DFT results

PET-MAD-S 1.6 (machine-learned potential) gives tetragonal Pd3Pt (space group I4/mmm) an enthalpy of formation of -0.04 eV atom⁻¹.

r2SCAN predicts that trigonal Sc2GaN3 (space group P3m1) (remark: without LO-TO splitting) has an ω_max(Γ) of 685 cm⁻¹.

r2SCAN+SOC gives monoclinic ordered Sn0.4Si0.1Ge0.5 (space group Cm) an enthalpy of formation of 0.06 eV atom⁻¹.

PBEsol gives tetragonal SrRh2B2N (space group I4/mmm) (remark: without LO-TO splitting) an ω_max(Γ) of 1190 cm⁻¹.

LDA gives tetragonal ordered Hf1.5Zr1.5Rh2Cu (space group I4/mmm) (remark: doubtful: it includes the strain energy of another functional's geometry) a mixing energy relative to Hf3Rh2Cu and Zr3Rh2Cu in the P4/mmm structure of 0.916 meV per atom.

HSE06 gives monoclinic K2HfCl2I4 (space group C2/m) (+2.4% uniaxial deformation along [001]) a theoretical direct band gap of 3.066 eV.

PBEsol gives Mg2PdAg (space group P4/mmm) (remark: without LO-TO splitting) an ω_max(Γ) of 288 cm⁻¹.

r2SCAN predicts that hexagonal ZrNi2In3 (space group P6/mmm) has a calculated density of 8.334 g cm⁻³, a mean nearest-neighbour distance of 2.706 Å, a cell length a of 5.575 Å, a c-axis length of 4.093 Å and a mean bond length between the In site and its 8 nearest neighbours of 2.696 Å.